Computed values

| Compound | Symmetry | Case | Method | Remark | Result |
|---|---|---|---|---|---|
| orthorhombic KCeZnTe3 | No. 63 | - | r2SCAN+rVV10 | - | magnetization M 0.00 Bohr magnetons per atom |
| monoclinic Ba2CuAlF9 | No. 4 | - | r2SCAN+U | - | Ba 5p orbital occupancy per atom 5.9; mean energy of the filled barium 5p states measured from the valence band edge -9.87 eV; Cu 3d orbital occupancy per atom 9.1; mean energy of the filled copper 3d states measured from the valence band edge -3.09 eV; Al 3p orbital occupancy per atom 0.5; mean energy of the filled aluminum 3p states measured from the valence band edge -4.73 eV |
| Ba2CuAgAu6 | C2/m | - | hybrid DFT (HSE06) | - | computed bandgap energy 0.00 eV |
| orthorhombic YAuSnS3 | No. 62 | Sn-119 Mossbauer data | DFT (r2SCAN) | - | Sn Mössbauer shift δ (w.r.t. CaSnO3 or SnO2) 3.31 mm/s; tin quadrupole splitting Δ 0.80 mm/s; EFG tensor eigenvalue Vzz for Sn -8.71 ×10²¹ V/m²; (Vxx − Vyy)/Vzz at the Sn site 0.80 |
| monoclinic U4Pt11Ga20 | No. 12 | - | DFT (r2SCAN) | - | magnetization M 0.00 Bohr magnetons per atom |
| tetragonal Zr5MnZn4 | No. 123 | - | DFT (r2SCAN) | - | DOS at EF 0.49 per eV per atom |
| trigonal phosphorus triiodide (PI3) | No. 162 | - | r2SCAN+rVV10 shifted to the HSE06 gap | - | refractive index at 589 nm (E ⊥ c) 4.13; real part of the refractive index for E ∥ c at 589 nm 3.52 |
| Y5Ru2Zn | I4/mcm | - | DFT (r2SCAN) | metallic, and in good metals electrons carry most of the heat | bulk modulus divided by modulus of rigidity 3.02; vl 3.79 km s⁻¹; sound velocity vT (shear mode) 1.82 km s⁻¹; average speed of sound 2.04 km s⁻¹; characteristic Debye temperature Θ 210 K; minimum lattice thermal conductivity κ_min 0.49 W/m·K |